First-principles data

monoclinic hafnium dioxide, Sn–Sn complex (Sn(Hf)–Sn(Hf)), net charge 0 e
functional: DFT (r2SCAN)
remark: such values missed their lab check, which had only other elements
initial-state Hf 4f core-level binding energy shift relative to the pristine crystal for an atom 3.2 Å from the defect center: 0.03 eV
initial-state Hf 4f core-level binding energy shift relative to the pristine crystal for an atom 4.2 Å from the defect center: -0.12 eV
initial-state Hf 4f core-level binding energy shift relative to the pristine crystal for an atom 4.4 Å from the defect center: -0.04 eV